Computed values

- asymmetric 61.9° grain boundary (1 -5 5)/(-7 -1 1) (Σ17) in fcc Cu: LAK + Landauer transport (remark: the same calculation in r2SCAN missed its lab check) resistance-area product 0.148 fΩ m², R̄ (incident from (1 -5 5) grain) 15.8 %, R̄ (incident from (-7 -1 1) grain) 13.0 %, area-normalized Landauer conductance 0.9740 ×10¹⁵ S/m²
- non-crystalline SiO2 with 4.1 surface OH groups per square nanometer, phenol adsorbed, surface cell area 1.45 nm²: transition-state theory on rev-vdW-DF2//r2SCAN+rVV10 (remark: not checked against measurements; one patch of a glass that a learned potential made; the reference surface relaxed to a lower form; the slab has a lower form) Arrhenius activation energy of molecular desorption at 250 °C 0.97 eV, log10 of the rate coefficient for molecular desorption in s⁻¹ at 150 °C 6.6, log10 of the rate coefficient for molecular desorption in s⁻¹ at 250 °C 8.8, log10 of the rate coefficient for molecular desorption in s⁻¹ at 350 °C 10.3, log10 of the rate coefficient for molecular desorption in s⁻¹ at 450 °C 11.4